Computed values

- ZnV2O4 (I41/a): r²SCAN+U, with HSE06's ε∞ static relative permittivity 12
- ordered In0.5Al0.5Sb (P-4m2, tetragonal), temperature: 300, mass of: In, mass: 69.7: Boltzmann equation in r²SCAN+rVV10, with In's mass set to 69.7 orientation-averaged phonon thermal conductivity at room temperature from the Boltzmann transport equation using r²SCAN and a modified mass for one element 24.03 W/(m·K), lattice thermal conductivity along the most conductive direction at room temperature (BTE, r2SCAN, atomic mass of one element changed) 25.42 W/(m·K), lowest directional κ_L at room temperature (r2SCAN, phonon BTE, mass of one element altered) 21.23 W/(m·K), lattice thermal conductivity anisotropy κ_max/κ_min at room temperature with one element's mass changed (BTE, r2SCAN) 1.20, κ_lat (avg., isotopically pure, 300 K, r2SCAN-BTE, mass of one element modified) 24.34 W/(m·K), mean fractional linewidth ⟨Γ/ω⟩ at room temperature from the phonon BTE (r2SCAN, one element assigned a different mass) 0.48 %
- NOF (nitrosyl fluoride) (P21/m, monoclinic): optB86b-vdW E_form -0.6 eV/atom
- high-temperature clinoenstatite (magnesium metasilicate): strained cells' stresses (r²SCAN) longitudinal elastic modulus (AMSET input) 215 GPa
- Ba3Cr2S6 (R-3c), temperature: 300, mass of: Ba, mass: 45.0: Boltzmann equation in r²SCAN, with Ba's mass set to 45 (remark: without scattering by spins) κ_L along b at room temperature (r2SCAN, phonon BTE, modified mass for one element) 2.33 W/(m·K), r²SCAN Boltzmann transport lattice thermal conductivity κ_lat along c at room temperature with an artificial mass for one element 3.21 W/(m·K)
- double perovskite Ba2MnMoO6: HSE calculated direct band gap 2.27 eV
- Nb3Rh7 (C2/m): r²SCAN phonon-limited electrical resistivity at room temperature in the lowest-resistivity direction 23.03 μΩ-cm
- Ho4S3 (R-3m, rhombohedral): anisotropic Eliashberg theory in r²SCAN superconducting transition temperature from anisotropic Eliashberg theory with the r2SCAN functional 0.0 K
- AsSc2Se (R-3m, rhombohedral): G0W0@r²SCAN G0W0 quasiparticle lifetime of electrons 2 eV above the Fermi level 2.5 fs, mean free path for inelastic scattering of 2 eV electrons at the G0W0 level 0.5 nm, mean free path for inelastic scattering of 5 eV electrons at the G0W0 level 0.7 nm, G0W0 quasiparticle lifetime of holes 2 eV below the Fermi level 17.1 fs, hole λ_inel (2 eV, G₀W₀) 6.6 nm
- AlW3 (Pm-3n, cubic): r²SCAN Fermi velocity (RMS average) 5.72 10⁵ m/s, ω_p,a 4.64 eV, intraband plasma frequency for b-axis polarisation 4.64 eV, c-axis plasma frequency 4.64 eV
- HgK2Se4Sn (I-42m, tetragonal), temperature: 300, mass of: K, mass: 85.5: Boltzmann equation in r²SCAN, with K's mass set to 85.5 wave-like tunneling fraction of the lattice thermal conductivity at room temperature from the Boltzmann transport equation in r2SCAN with the mass of one element altered 16.23 %, 4-phonon to total scattering rate ratio τ_4ph⁻¹/τ_tot⁻¹ for heat-carrying modes with one element's mass rescaled (phonon BTE, r2SCAN, 300 K) 19.4 %, phonon mean free path at 50% cumulative lattice thermal conductivity at room temperature (BTE, r2SCAN, one element's mass changed) 9.1 nm, κ_L along a at room temperature (BTE, r2SCAN, one element's mass modified) 0.42 W/(m·K), κ_L along b at room temperature (r2SCAN, phonon BTE, modified mass for one element) 0.42 W/(m·K), r²SCAN Boltzmann transport lattice thermal conductivity κ_lat along c at room temperature with an artificial mass for one element 0.97 W/(m·K)
- La2SeS2 (P-3m1), (01-11) surface: r²SCAN specific surface energy 0.5 J/m2
- B4Mo5V(211) slab (P4/m, tetragonal): r²SCAN specific surface energy 3.0 J/m2
- Ba3ZnON2 (P4/mmm): r²SCAN E_form -1.2 eV/atom
- O12Y4Zr3 (P-1, triclinic): G0W0@r²SCAN fast impact-ionisation onset E_onset (electrons, G0W0) 9.17 eV, calculated G0W0 band gap used for the impact ionization rates 6.43 eV, onset energy of fast impact ionization for holes (G0W0) 15.7 eV, one-shot GW lifetime of electrons 15 eV above the bottom of the conduction band 1.06 fs
- Sr2InTaO6 (P21/c): r²SCAN bulk elastic modulus 162 GPa